| Formula | System | Functional | Magnetic moment summed over the atomic spheres of the SiCl at 9.94 fs [μ_B] | Magnetic moment summed over the atomic spheres of the SiCl at 20.82 fs [μ_B] | Magnetic moment summed over the atomic spheres of the SiCl at 35.24 fs [μ_B] | Magnetic moment summed over the atomic spheres of the SiCl at 50.64 fs [μ_B] | Magnetic moment summed over the atomic spheres of the SiCl at 72.64 fs [μ_B] | Magnetic moment summed over the atomic spheres of the SiCl at 99.04 fs [μ_B] |
|---|---|---|---|---|---|---|---|---|
| Si(111), with one H on each top Si atom, then modified (H replaced by Cl: 5.2 per nm²) | recoil ejection of SiCl from the surface, kick along the outward normal to the group SiCl as a whole, which has 3 Si-Si bonds to the surface and whose Si lies 2.07 Å below the highest atom, 1.15 nm² cell at 0 K, one trajectory after a recoil of 8.998 eV | r2SCAN molecular dynamics | 0.00 | 0.00 | 0.00 | 0.17 | 0.10 | 0.16 |